DFT results

* interstitial F in a non-crystalline In-Ga-Zn mixed oxide (In:Ga:Zn = 4:2:3 by moles of metal), at a site where it rests at charge -1 as a fluoride ion, with F bonded to In at 2.25 Å, In at 2.28 Å, Zn at 2.29 Å, Fermi level at the conduction band minimum, against ½F2: DFT-HSE06 (remark: a learned potential made the glass; not checked against measurements; one site in one model) formation energy in charge state -1 -3.03 eV
* BH3(ads) → BH2(ads) + H(ads) on Mo(110) at a F precoverage of 10.7 nm⁻², 1.12 nm² cell: RPBE//rev-vdW-DF2 (remark: the layer has a lower arrangement that the search missed; the layer rearranges into a higher form than its reference, and a lower one may exist; any barrier to entering the layer is left out) saddle-point energy with respect to the gaseous reactant -1.91 eV
* GaAs (F-43m) with S on 1.56% of the As sites (3.4×10²⁰ cm⁻³), periodic array of neutral dopants, at the undoped r2SCAN lattice, no spin-orbit coupling: LAK on r²SCAN geometries (remark: not checked against measurements) penetration of the Fermi level into the rigid conduction band of the undoped host filled with as many electrons 0.479 eV, N(EF) of the undoped host with rigid bands filled to the same electron concentration 2.5e+21 per eV per cm³
* pristine TiN(100), MoCl5 adsorbed on a full inhibitor layer of butyltrihydroxysilane (bound by Si(nBu)(OH)3 → SiC4H11O3* + ½ H2; 5.6 per nm²), less one molecule per cell,, 1.78 nm² cell: optB88-vdW//r²SCAN+rVV10 (remark: not checked against measurements; the adsorbed precursor is ionized, so this holds only at about one per cell) E_ads of the molecule (negative = bound) -1.52 eV